DFT results

crystal & space group & case & method & remark & result \\
\hline
otherwise clean Si(001)-2×1 & - & band of the wag of SiH2 bonded to two Si (one mode per cell) at the reacting site before the step SiH2* → Si* + H2(g) (bridging the two atoms of one dimer (Si and Si)), 2.4 nm² cell & rev-vdW-DF2 & - & harmonic wavenumber 542 cm-1 \\
OH-terminated α-cristobalite SiO$_2$(101) with 4.9 single Si-OH groups per nm² & - & band of the bend of OH bonded to Si (mixed with the bend of CH bonded to two C and Hf; the higher in wavenumber of 2 such; one mode per cell) at the reacting site after the step O-H* + Hf(MeCp)2Me(OMe) → O-Hf(MeCp)2(OMe)* + CH4, 1.6 nm² cell & rev-vdW-DF2 & such values missed their lab check in r2SCAN+rVV10; the product may have lower forms & harmonic wavenumber 1042 cm-1 \\
alpha-alumina & R-3c, no. 167 & magnesium at the aluminum position complexed with an interstitial hydrogen atom, charge +2, C1 symmetry, local vibrational mode: the 3rd highest of 3, a bend or wag of H across its bond to O & PBEsol at r2SCAN's lattice & - & harmonic wavenumber 1039 cm-1 \\
m-hafnium oxide & - & beryllium at the hafnium position, charge -2, C1 symmetry, local vibrational mode: the 2nd highest of 2 & DFT-r2SCAN & its lab check passed, but had no case like this; may lie within the host's longitudinal optical band & harmonic wavenumber 863 cm-1; harmonic wavenumber (¹⁸O in place of ¹⁶O at an O 1.55 Å from the defect's Be) 847 cm-1 \\
clean Ru(0001) & - & band of the antisymmetric deformation of CH3 bonded to N (the lower in wavenumber of 2 such; 2 modes per cell) at the reacting site before the step NMe2* + H* → HNMe2 (earlier: HNMe2 dissociates at a bond to H), 1.0 nm² cell & rev-vdW-DF2 & such values missed their lab check in r2SCAN+rVV10 & harmonic wavenumber (intensity-weighted mean) 1333 cm-1 \\
clean Co(0001) & - & band of the S-C stretch of CH2 bonded to C and S (mixed with the skeletal bend at CH2 bonded to C and S; one mode per cell) at the reacting site after the step EtSH → SEt* + H* (EtSH dissociates at a bond to H), 0.8 nm² cell & r2SCAN+rVV10 & such values missed their lab check in r2SCAN+rVV10; the product may have lower forms & harmonic wavenumber 603 cm-1; harmonic wavenumber with D in place of H 574 cm-1 \\
zinc-blende SiGe & F-43m, no. 216 & interstitial oxygen atom, an ordered alloy, charge 0, Cs symmetry, local vibrational mode: the highest of 2, mainly a stretch of Si-O & PBEsol at r2SCAN's lattice & - & harmonic wavenumber (64-site cell, one k-point) 973 cm-1 \\
monoclinic HZO (HfZrO$_4$) & Pc, no. 7 & carbon at the oxygen position complexed with strontium at the hafnium position, polar orthorhombic phase, Hf and Zr in alternate (001) planes, charge +4, at a 3-fold site of O, C1 symmetry, local vibrational mode: the 3rd highest of 5, mostly of atoms other than the defect's C & RPBE at r2SCAN's lattice & its lab check passed, but had no case like this; the structure changed as it relaxed & harmonic wavenumber 1089 cm-1 \\
gaseous PH2F & - & name: fluorophosphine & ωB97X-D3(BJ) & - & harmonic wavenumber (mode 1 of 6 in ascending order) 828 cm-1; harmonic wavenumber (mode 2 of 6 in ascending order) 935 cm-1; harmonic wavenumber (mode 3 of 6 in ascending order) 988 cm-1; harmonic wavenumber (mode 4 of 6 in ascending order) 1144 cm-1; harmonic wavenumber (mode 5 of 6 in ascending order) 2410 cm-1; harmonic wavenumber (mode 6 of 6 in ascending order) 2416 cm-1 \\
clean Si0.75Ge0.25(001)-2×1 & - & band of the Si-H stretch of SiH bonded to Ge and two Si (one mode per cell) at the reacting site after the step SiH2Cl2(g) → SiHCl2* + H* (at the two atoms of one dimer (bare Si and bare Si)), 2.4 nm² cell & DFT-PBEsol & the product may have lower forms & harmonic wavenumber 2094 cm-1 \\
GaN(0001) surface with 75% of the surface Ga sites terminated by NH$_2$ and 25% by NH$_3$ & - & band of the torsion of NH2 bonded to Ga (the 4th highest in wavenumber of 4 such; 2 modes per cell), 1.0 nm² cell & rev-vdW-DF2 & the slab has an unscreened polarization field; less sure, as it couples to atoms that were held & harmonic wavenumber (intensity-weighted mean) 360 cm-1 \\
hydrogen-terminated germanium (111) with one hydrogen atom on every surface atom & - & band of the bend of GeH bonded to three Ge (18 modes per cell), 1.2 nm² cell & r2SCAN+rVV10 & - & harmonic wavenumber (intensity-weighted mean) 567 cm-1; harmonic wavenumber with D in place of H 405 cm-1 \\
NH$_2$/NH-terminated β-Si$_3$N$_4$(0001) (6.0 NH$_2$ nm⁻², 6.0 NH nm⁻²) & - & band of the scissor of NH2 bonded to Si (2 modes per cell) at the reacting site after the step N-H* + HfCp(NMe2)3 → N-Hf(C5H5)(NMe2)2* + HNMe2, 1.5 nm² cell & r2SCAN+rVV10 & such values missed their lab check in r2SCAN+rVV10; the product may have lower forms & harmonic wavenumber (intensity-weighted mean) 1541 cm-1; harmonic wavenumber with D in place of H 1144 cm-1 \\
monoclinic IGZO (InGaZnO$_4$) & P2/m, no. 10 & aluminum at the gallium position complexed with silicon at the gallium position, Ga and Zn ordered in rows, charge +1, C1 but nearly Cs symmetry, local vibrational mode: the highest of 6, mainly a stretch of O-Si & HSE06 at r2SCAN's lattice & its lab check passed, but had no case like this & harmonic wavenumber 917 cm-1 \\
4H-SiC(0001):H (1 H per top Si) & - & band of the Si-H stretch of SiH bonded to three C (4 modes per cell) at the reacting site after the step Si-H* + MoO2Cl2 → Si-MoO2Cl* + HCl, 1.0 nm² cell & rev-vdW-DF2 & the product may have lower forms & harmonic wavenumber (intensity-weighted mean) 2149 cm-1 \\
gaseous CFBr2⁻ & - & singlet, anion of: dibromofluoromethyl radical & ωB97X-D3(BJ) & - & harmonic wavenumber (mode 1 of 6 in ascending order) 124 cm-1; harmonic wavenumber (mode 2 of 6 in ascending order) 214 cm-1; harmonic wavenumber (mode 3 of 6 in ascending order) 282 cm-1; harmonic wavenumber (mode 4 of 6 in ascending order) 489 cm-1; harmonic wavenumber (mode 5 of 6 in ascending order) 525 cm-1; harmonic wavenumber (mode 6 of 6 in ascending order) 978 cm-1 \\
clean Si0.25Ge0.75(001)-2×1 & - & band of the Si-Ge stretch of GeH3 bonded to Si (mixed with the motion of the slab's own bonds; one mode per cell) at the reacting site after the step GeH4(g) → GeH3* + H* (at the two atoms of one dimer (bare Si and bare Si)), 2.5 nm² cell & DFT-PBEsol & the product may have lower forms & harmonic wavenumber 404 cm-1 \\
gaseous SnF2 & - & name: tin difluoride & ωB97X-D3(BJ) & - & harmonic wavenumber (mode 1 of 3 in ascending order) 199 cm-1; harmonic wavenumber (mode 2 of 3 in ascending order) 593 cm-1; harmonic wavenumber (mode 3 of 3 in ascending order) 613 cm-1 \\
gaseous ScOBr⁺ & - & doublet, cation of: bromooxoscandium & ωB97X-D3(BJ) & - & harmonic wavenumber (mode 1 of 3 in ascending order) 218 cm-1; harmonic wavenumber (mode 2 of 3 in ascending order) 243 cm-1; harmonic wavenumber (mode 3 of 3 in ascending order) 895 cm-1 \\
gaseous Ta(SH) & - & name: (sulfanyl)tantalum & ωB97X-D3(BJ) & a ground state's spin is unsure & harmonic wavenumber (mode 1 of 3 in ascending order) 394 cm-1; harmonic wavenumber (mode 2 of 3 in ascending order) 559 cm-1; harmonic wavenumber (mode 3 of 3 in ascending order) 2655 cm-1 \\
gaseous SFCl⁺ & - & doublet, cation of: chlorofluorosulfur & ωB97X-D3(BJ) & - & harmonic wavenumber (mode 1 of 3 in ascending order) 327 cm-1; harmonic wavenumber (mode 2 of 3 in ascending order) 681 cm-1; harmonic wavenumber (mode 3 of 3 in ascending order) 957 cm-1 \\
gaseous IrO2F & - & name: fluorodioxoiridium & ωB97X-D3(BJ) & - & harmonic wavenumber (mode 1 of 6 in ascending order) 180 cm-1; harmonic wavenumber (mode 2 of 6 in ascending order) 189 cm-1; harmonic wavenumber (mode 3 of 6 in ascending order) 245 cm-1; harmonic wavenumber (mode 4 of 6 in ascending order) 660 cm-1; harmonic wavenumber (mode 5 of 6 in ascending order) 1010 cm-1; harmonic wavenumber (mode 6 of 6 in ascending order) 1019 cm-1 \\
monoclinic zirconia & - & zirconium vacancy complexed with an interstitial hydrogen atom, charge -3, C1 symmetry, local vibrational mode: the highest of 2, mainly a stretch of O-H & RPBE at r2SCAN's lattice & the structure may be metastable in r2SCAN; rough, as the stretch pulls hard on its neighbours & harmonic wavenumber 3182 cm-1 \\
AlN(10-10) with NH$_2$ and H coadsorbed one per site on all first-layer Al and N atoms respectively & - & band of the antisymmetric C-H stretch of CH3 bonded to N (mixed with the C-H stretch of CH3 bonded to N; the lower in wavenumber of 2 such; 5 modes per cell) at the reacting site after the step N-H* + Hf(NMe2)4 → N-Hf(NMe2)3* + HNMe2, 0.9 nm² cell & DFT-PBEsol & the product may have lower forms & harmonic wavenumber (intensity-weighted mean) 2855 cm-1 \\
gaseous NbO(OH)⁻ & - & quartet, anion of: hydroxooxoniobium & ωB97X-D3(BJ) & a ground state's spin is unsure & harmonic wavenumber (mode 1 of 6 in ascending order) 158 cm-1; harmonic wavenumber (mode 2 of 6 in ascending order) 287 cm-1; harmonic wavenumber (mode 3 of 6 in ascending order) 431 cm-1; harmonic wavenumber (mode 4 of 6 in ascending order) 558 cm-1; harmonic wavenumber (mode 5 of 6 in ascending order) 921 cm-1; harmonic wavenumber (mode 6 of 6 in ascending order) 3957 cm-1 \\